DFT results

## chalcopyrite ZnGeP2, -1.5% (001) biaxial strain
PBEsol results
static permittivity: 14
lab value: unstrained ZnGeP2 (chalcopyrite, I-42d): static permittivity 11.48

## monoclinic MgWO4, under biaxial strain of +1.6% in the (001) plane, other dimensions fixed
r2SCAN results
static permittivity: 14
lab value: unstrained MgWO4 (P2/c): static permittivity 18 (298 K, component eps11, 5-500 kHz)

## wolframite-type InVO4 (P2/c), +3% (001) biaxial strain
r2SCAN results
static permittivity: 31

## La3LuO6 (P3m1), [0001] axis strained uniaxially by +3.6%
r2SCAN results
static permittivity: 26

## 4H-ZnS (P63mc), -1% uniaxial strain along [11-20]
PBEsol results
static permittivity: 9
lab value: unstrained ZnS (cubic, F-43m): static permittivity 8 (298 K)

## Ac4N2O3 (C2/m)
PBEsol results
static permittivity: 30

## ZnSe (P3m1), +1% (0001) biaxial strain
r2SCAN results
static permittivity: 10
lab value: unstrained ZnSe (F-43m): static permittivity 8.8 (extrapolated to 0 K, capacitance)

## RbKCl2 (Fm-3m)
PBEsol results
static permittivity: 8

## MgCaSe2 (R3m)
PBEsol results
static permittivity: 7

## Th2N2Se (P-3m1), [1-100] axis strained uniaxially by +1%
PBEsol results
static permittivity: 21

## Cs2Na2OIBr (I4mm)
PBEsol results
static permittivity: 8

## MgAl2Se4 (I-4)
r2SCAN results
static permittivity: 7

## Mg6SSe2Te3 (Pm), +2.4% biaxial strain in the (100) plane, other dimensions held
r2SCAN results
static permittivity: 8

## RbAg3Te2 (P-3m1), +0.8% (0001) biaxial strain
PBEsol results
static permittivity: 8

## AgGa4AlSe8 (P-42m)
PBEsol results
remark: doubtful
static permittivity: 12

## rhombohedral BaTiO3, +2.25% [11-20] uniaxial strain, lateral dimensions fixed
PBEsol results
static permittivity: 48
lab value: unstrained BaTiO3 (trigonal perovskite, R3m): static permittivity 500 (173 to 203 K, approximate, below 100 MHz)